{"formula": "Zn2SnSiN4", "sg": "Pmn21, No. 31", "case": "Ga substituting for Si, on 1 of 4 sublattice sites", "xc": "hybrid DFT (HSE06)", "remark": "doubtful: it includes the strain energy of another functional's geometry", "ΔE_sub [eV]": 4.40}
{"formula": "Ru2Al3", "sg": "I4/mmm, No. 139", "case": "Mo substituting for Ru, on 1 of 10 sublattice sites", "xc": "hybrid DFT (HSE06)", "remark": "doubtful: it includes the strain energy of another functional's geometry", "ΔE_sub [eV]": 2.27}
{"formula": "Pb2SnS2Se", "sg": "Pm", "case": "As substituting for S (site 4 of 4), 1 in 8", "xc": "DFT (PBEsol)", "ΔE_sub [eV]": 1.28}
{"formula": "K5CuSb2", "sg": "R-3m, No. 166", "case": "Ag substituting for Cu, on 1 of 4 sublattice sites", "xc": "DFT (LDA)", "remark": "doubtful: it includes the strain energy of another functional's geometry", "ΔE_sub [eV]": -0.42}
{"formula": "K2AuBi", "sg": "Cmcm, No. 63", "case": "Si substituting for Bi, on 1 of 8 sublattice sites", "xc": "DFT (r2SCAN)", "ΔE_sub [eV]": 1.37}
{"formula": "Zr2BiAs", "sg": "P63/mmc, No. 194", "case": "Mg substituting for Bi, on 1 of 8 sublattice sites", "xc": "hybrid DFT (HSE06)", "ΔE_sub [eV]": 2.38}
{"formula": "Mo2AlC", "sg": "R3m", "case": "Mn substituting for Mo (site 2 of 2), 1 in 14", "xc": "DFT (PBEsol)", "ΔE_sub [eV]": 0.26}
{"formula": "Al8PAs3Sb4", "sg": "Pm, No. 6", "case": "In substituting for Al (site 7 of 8), on 1 of 16 sublattice sites", "xc": "r2SCAN+D3(BJ)-ATM", "ΔE_sub [eV]": 0.41}
{"formula": "Pb7S2Te5", "sg": "P-1, No. 2", "case": "Ge substituting for Pb (next to 3 S and 3 Te), on 1 of 14 sublattice sites", "xc": "DFT (PBEsol)", "ΔE_sub [eV]": 0.83}
{"formula": "Hf2PtS6", "sg": "P-3m1, No. 164", "case": "P substituting for S (site 3 of 3), on 1 of 24 sublattice sites", "xc": "rVV10", "ΔE_sub [eV]": 2.62}
{"formula": "Sc2Fe3Ir", "sg": "R-3m, No. 166", "case": "Ni substituting for Fe, on 1 of 12 sublattice sites", "xc": "hybrid DFT (HSE06)", "remark": "doubtful: it includes the strain energy of another functional's geometry", "ΔE_sub [eV]": -0.32}
{"formula": "Ga4N2PAs", "sg": "Amm2, No. 38", "case": "Sb substituting for As, on 1 of 6 sublattice sites", "xc": "MS0", "remark": "doubtful: it includes the strain energy of another functional's geometry", "ΔE_sub [eV]": 1.74}
{"formula": "Sr2SnO4", "sg": "P42/ncm, No. 138", "case": "Ge substituting for Sn, on 1 of 4 sublattice sites", "xc": "TM", "remark": "doubtful: it includes the strain energy of another functional's geometry", "ΔE_sub [eV]": -0.06}
{"formula": "In3GaAs4", "sg": "Amm2, No. 38", "case": "Ge substituting for In (site 2 of 4), on 1 of 12 sublattice sites", "xc": "r2SCAN+rVV10", "remark": "doubtful", "ΔE_sub [eV]": 1.31}
{"formula": "Ta4V2Si5", "sg": "C2/c", "case": "As substituting for Si (next to 3 Si, 5 Ta and 2 V), 1 in 20", "xc": "r2SCAN+SOC", "remark": "doubtful: it includes the strain energy of another functional's geometry", "ΔE_sub [eV]": 0.58}
{"formula": "PtCu3", "sg": "Pm-3m", "case": "Zr substituting for Cu, 1 in 24", "xc": "DFT (r2SCAN)", "ΔE_sub [eV]": -1.64}
{"formula": "full-Heusler Co2FeAl", "case": "W substituting for Co, on 1 of 16 sublattice sites", "xc": "hybrid DFT (HSE06)", "remark": "doubtful: it includes the strain energy of another functional's geometry", "ΔE_sub [eV]": 2.67}
{"formula": "MoO3-II", "sg": "P21/m, No. 11", "case": "P substituting for Mo, on 1 of 8 sublattice sites", "xc": "rVV10", "ΔE_sub [eV]": 3.43}
{"formula": "Ga5Al2P3As4", "sg": "P1", "case": "Sn substituting for Al (next to 4 As), 1 in 4", "xc": "hybrid DFT (HSE06)", "remark": "doubtful: it includes the strain energy of another functional's geometry", "ΔE_sub [eV]": 2.31}
{"formula": "CsLaSTe", "sg": "R3m, No. 160", "case": "Y substituting for La, on 1 of 13 sublattice sites", "xc": "hybrid DFT (HSE06)", "ΔE_sub [eV]": 0.34}
{"formula": "NiAu3", "sg": "C2/m, No. 12", "case": "Zn substituting for Ni, on 1 of 8 sublattice sites", "xc": "optB88-vdW", "remark": "doubtful: it includes the strain energy of another functional's geometry", "ΔE_sub [eV]": -1.15}
{"formula": "Sr2Ga3", "sg": "C2/c", "case": "Ge substituting for Ga (site 3 of 3), 1 in 18", "xc": "hybrid DFT (HSE06)", "remark": "doubtful: it includes the strain energy of another functional's geometry", "ΔE_sub [eV]": -0.57}
{"formula": "LiNbO3-type MgTiO3", "sg": "R3c, No. 161", "case": "Sr substituting for Ti, on 1 of 8 sublattice sites", "xc": "DFT (PBEsol)", "ΔE_sub [eV]": 7.07}
{"formula": "Ca6PtO8", "sg": "Fm-3m, No. 225", "case": "S substituting for O (6-fold site), on 1 of 32 sublattice sites", "xc": "r2SCAN-L", "remark": "doubtful: it includes the strain energy of another functional's geometry", "ΔE_sub [eV]": 3.84}